Calculations on the reaction AlMe3 → AlMe2* + Me* (AlMe3 = trimethylaluminium) on amorphous Al2O3 with 7.2×10¹⁴ OH/cm² (surface cell area 1.11 nm², p = 10 Pa) with transition-state theory on ωB97M-V//r2SCAN+rVV10 (remark: r2SCAN+rVV10 missed its lab check on sticking probabilities; includes a surface proton's move; one patch of a glass that a learned potential made; other bonds change too; the slab has a lower form; with estimated vibrations) yield a log10 of the forward rate constant from the adsorbed state (s⁻¹) at 250 °C of 6.2.
Calculations on the reaction MoOF4 → MoOF3* + F* on amorphous WO3 with 4.1 × 10¹⁴ OH/cm² (model of W native oxide) (surface cell area 1.46 nm², p = 10 Pa) with transition-state theory on ωB97M-V//r2SCAN+rVV10 (remark: r2SCAN+rVV10 missed its lab check on sticking probabilities; one patch of a glass that a learned potential made; other bonds change too; with estimated vibrations) yield a log10 of the forward rate constant from the adsorbed state (s⁻¹) at 250 °C of 7.8.
With transition-state theory on HSE06-D3(BJ)//r2SCAN+rVV10, we obtain for the reaction [C4H8O]* + Ru(chd)(CO)3 → [C4H8O]Ru(chd)(CO)2* + CO (Ru(chd)(CO)3 = tricarbonyl(1,3-cyclohexadiene)ruthenium) at a full inhibitor layer of butanal (bound by butanal → C4H8O*; 0.9 per nm²) on amorphous Si3N4 surface with 4.3 NH2 nm⁻² and 4.3 NH nm⁻² (surface cell area 1.16 nm², p = 10 Pa) (remark: not checked against measurements; a structure isn't fully relaxed; from a constrained structure, not a true saddle; its edge-sharing tetrahedra may be unusually reactive; one patch of a glass that a learned potential made; the slab has a lower form; with estimated vibrations) a log10 of the forward rate constant from the adsorbed state (s⁻¹) at 250 °C of -29.0.
Calculations on the reaction Ru(PhEt)(Et-chd·H)* + H2 → RuH(PhEt)(Et-chd·H)* + H* (with that H on an atom that held the fragment) on Cu2O(100) with 5.6 bridging OH per nm² (a model of copper's native oxide), carrying the product of O-H* + Ru(PhEt)(Et-chd) → O-Ru(PhEt)(Et-chd·H)* (surface cell area 1.43 nm², p = 10 Pa) with transition-state theory on HSE06-D3(BJ)//r2SCAN+rVV10 (remark: not checked against measurements; a lower path may exist; with estimated vibrations) yield a log10 of the forward rate constant from the adsorbed state (s⁻¹) at 250 °C of -1.0.